First-principles data

At the r2SCAN level, Ru [Fm-3m] (sheared along [1-10] on (111), cell otherwise free to relax) (remark: past the first instability in r2SCAN) shows a d(Ru–Ru) (most elongated Ru–Ru bond, shear strain γ = 10.5%) of 2.799 angstrom, a d(Ru–Ru) (most elongated Ru–Ru bond, shear strain γ = 14%) of 2.849 angstrom, a d(Ru–Ru) (most elongated Ru–Ru bond, shear strain γ = 17.5%) of 2.903 angstrom, a d(Ru–Ru) (most elongated Ru–Ru bond, shear strain γ = 21%) of 2.963 angstrom and a d(Ru–Ru) (most elongated Ru–Ru bond, shear strain γ = 24.5%) of 3.027 angstrom.